tetragonal ordered NaIn0.5Al0.5Te2 [I-42m] by r2SCAN+rVV10 => net magnetic moment μ 0.0 μB/atom
tetragonal NaPd2In [I4/mmm] by DFT-LDA => net magnetic moment μ 0.0 μB/atom
orthorhombic In2(TeO3)3 [Pnma] by r²SCAN => net magnetic moment μ 0.0 μB/atom
cubic LiPtSb [F-43m] by r2SCAN+rVV10 => net magnetic moment μ 0.0 μB/atom